Compound	Space group	Functional	Electron-phonon interaction constant λ
Pb<sub>2</sub>Pt	Pa-3, cubic	linear response in PBEsol	0.99
C15 Ir<sub>2</sub>Y	Fd-3m, cubic	linear response in PBEsol	0.32
CuPbY	P6<sub>3</sub>mc, hexagonal	linear response in PBEsol	0.08
TiNb2B2	P4/mbm	linear response in PBEsol	0.39
GaGe<sub>3</sub>Ir<sub>2</sub>	P-4m2, tetragonal	linear response in PBEsol	1.63
AuCu3-type YSn3	Pm-3m	linear response in PBEsol	0.98
La3Sn	Pm-3m	linear response in PBEsol	1.23
LaTh<sub>2</sub>	Immm, orthorhombic	linear response in PBEsol	0.90
full-Heusler GaRu<sub>2</sub>Ti	-	linear response in PBEsol	0.47
Ag<sub>2</sub>YbZr<sub>3</sub>	P4/mmm, tetragonal	linear response in PBEsol	0.61
SrRu2Ge2	I4/mmm	linear response in PBEsol	0.20
Au<sub>3</sub>CuNa<sub>2</sub>	R-3m, rhombohedral	linear response in PBEsol	0.20